Q: What does RPBE give for a 5-atom In cluster on bare β-Mo₂N(001) (no reaction with the surface) (remark: the same calculation in r2SCAN+rVV10 missed its lab check)?
A: The energy of the heaped or upright form less the flat-lying form is 0.22 eV.

Task: estimate the DFT (PBEsol) result for a 4-atom Nb cluster on bare TiN(111), ending in Ti (unreacted with the surface) (remark: the same calculation in r2SCAN+rVV10 missed its lab check; includes a change of the slab's own moment; the slab's magnetism may be an artefact).
Answer: energy of the heaped or upright form less the flat-lying form 1.43 eV

Task: estimate the r2SCAN+rVV10 result for a 4-atom Mn cluster on α-cristobalite SiO2(101) with 2.4 OSiMe3 and 2.4 OH per nm² (unreacted with the surface) (remark: this method missed its lab check; may include a change of the surface itself; an atom lies within the surface; rests on an intact structure that is metastable against reacting with the surface; the flat form may be barely stable, or a saddle; its magnetic state differs between methods; the flat form isn't level).
Answer: energy of the heaped or upright form less the flat-lying form -1.84 eV

Q: What does DFT (PBEsol) give for In_4/CH₃–Si(111) (one CH₃ on each top-layer Si atom) (no reaction with the surface) (remark: the same calculation in r2SCAN+rVV10 missed its lab check)?
A: The energy of the heaped or upright form less the flat-lying form is 0.03 eV.

Q: What does RPBE give for a 4-atom Sn cluster on the bare RuAl(110) surface (no reaction with the surface) (remark: the same calculation in r2SCAN+rVV10 missed its lab check)?
A: The energy of the heaped or upright form less the flat-lying form is 1.14 eV.

Task: estimate the DFT (PBEsol) result for Zn6 on S-deficient monolayer MoS₂ (freestanding, one S vacancy per 16 top S sites) (no reaction with the surface) (remark: the same calculation in r2SCAN+rVV10 missed its lab check; only one of the forms has an atom in the vacancy; a larger cell may hold a lower, longer shape).
Answer: energy of the heaped or upright form less the flat-lying form -1.50 eV

Task: estimate the r2SCAN+rVV10 result for a 6-atom Ti cluster on monolayer MoSe2 (unreacted with the surface) (remark: this method missed its lab check; rests on an intact structure that is metastable against reacting with the surface).
Answer: energy of the heaped or upright form less the flat-lying form -0.81 eV